DFT results

Within r2SCAN+rVV10, trigonal InAsSSe2 (space group P3m1, #156) (remark: doubtful) is found to have a reciprocal of the direction-averaged inverse hole effective mass of 0.561 m₀. Within HSE06 hybrid DFT, VNbMgO$_6$ (space group Cm) is found to have a heat of formation of -2.7 eV/atom. Within r2SCAN meta-GGA, SnGeO4 (space group Cmmm) is found to have a heat of formation of -1.8 eV/atom. Within SevenNet-l3i5 (machine-learned potential), Cu$_5$Ni$_2$ (space group C2/c) (remark: without LO-TO splitting) is found to have a highest-frequency Γ mode without LO–TO splitting of 270 cm-1. Within DFT (PBEsol), Bi$_2$Ca$_2$KCs (space group P4mm) (remark: doubtful) is found to have a one-third of the trace of the high-frequency dielectric tensor of 7.222 and a polarization-averaged long-wavelength refractive index of 2.687. Within PET-OMat-S+D3(BJ) (machine-learned potential), AuAlBrI3 (space group P1) (remark: without LO-TO splitting) is found to have a highest-frequency Γ mode without LO–TO splitting of 389 cm-1. Sc$_6$BC (space group P2/m) (biaxial ε$_∥$ = +0.8%, (001) plane) was studied in DFT (PBEsol), where its average volume per atom equals 20 Å³ per atom. Al$_4$Ni$_2$AgPt (space group Amm2) was studied in r2SCAN meta-GGA, where its average volume per atom equals 13 Å³ per atom. Within r2SCAN meta-GGA, CrNbP (space group P$\bar{6}$2m) is found to have an average volume per atom of 13 Å³ per atom. D019 GaFe$_3$ (space group P6$_3$/mmc) (biaxial ε$_∥$ = -1.5%, (0001) plane) was studied in DFT (PBEsol), where its average in-plane stress (tensile positive) equals -6.097 GPa. HgCd$_5$Se$_3$Te$_3$ (space group P3m1) was studied in SevenNet-l3i5 (machine-learned potential), where its elastic tensor component C$_{44}$ equals 10.75 GPa, its isotropic Poisson ratio (VRH) equals 0.356, its longitudinal acoustic velocity (polycrystalline average) equals 3.030 km s⁻¹, its transverse elastic wave velocity in the polycrystal equals 1.432 km s⁻¹ and its elastic Debye temperature θ$_D$ equals 149.1 K. Zr3PtS8 (space group P-3m1) was studied in vdW-DF2, where its average volume per atom equals 24 Å³ per atom. SrCaAgMg (space group P-1) was studied in HSE06 hybrid DFT (remark: doubtful: it includes the strain energy of another functional's geometry), where its energy relative to the Pm ordering equals -11.85 meV atom⁻¹. ScAu6Zn (space group Cm) was studied in HSE06 hybrid DFT, where its computed bandgap equals 0.0 eV. Pd$_9$MnTa$_2$ (space group I4/mmm) (+2.4% strain applied along the [100] axis) was studied in MACE-MPA-0 (machine-learned potential) (remark: not the ground state), where its average volume per atom equals 16 Å³ per atom. Within revTPSS, PtFe$_3$ (space group Immm) is found to have a density of electronic states g(E) within roughly 0.2 eV on either side of the Fermi level of 0.705 states/eV per atom, an average electron speed at the Fermi level of 3.642 10⁵ m/s, a spin polarization near the Fermi level of -57.62 % and a largest local spin magnetic moment μ$_{spin}$ of 2.725 μ_B. In the lab, PtFe3 (ordered fcc, Pm-3m) shows an ordered moment of 2.7 μB (for Fe).